Simulation summary

a-InGaZnO4 obtained at a quenching rate of 270 K ps⁻¹, Zn atom (bonded to 4 O at 1.88 to 2.19 Å), defect-free, melt-quenched sample 3 / DFT-r2SCAN (remark: such values missed their lab check; a learned potential made the glass) / ⁶⁷Zn quadrupolar coupling constant C_Q: -23.1 MHz / quadrupole asymmetry parameter η: 0.88